Q: What does r2SCAN on r2SCAN+rVV10 geometries give for a C atom (in CH3Cl2Si; bonded to 3 H and Si) of reacted SiMeCl3 (split into CH3Cl2Si (on Hf and O) and Cl (on Hf)) on bare monoclinic-phase HfO2 (-111) substrate (at a coverage of 0.76/nm²) (remark: other products may be lower)?
A: The Bader charge on C in the ground state is -0.80 e, the net Bader charge of the core-ionized carbon atom, core-hole charge included is -1.45 e and the ΔN_Bader of the adsorbate (core-hole state minus ground state, overestimates charge transfer) is 0.15.